DFT results

## monoclinic NaTi5Se8 (space group #12), (010)-oriented surface, NaTi5Se8 termination above NaTi5Se8
r2SCAN meta-GGA results
vertical relaxation of surface sodium (negative towards the centre of the slab): -0.35 Å